Computed values

| crystal | functional | remark | result |
|---|---|---|---|
| lattice diffusion of Zn in fcc Ir | r2SCAN | this method missed its lab check | Qd, including any defect formation 4.11 eV |
| diffusion of nitrogen along the Σ5 (210)[001] symmetrical tilt grain boundary in body-centered cubic molybdenum | RPBE | the same calculation in r2SCAN missed its lab check; may depend on the cell's width | activation energy Q for diffusion parallel to [001], incl. any defect formation 0.84 eV; activation energy in the easiest direction minus the bulk value 0.15 eV; Ea,gb(min) − Ea,bulk + ΔE_seg -1.91 eV |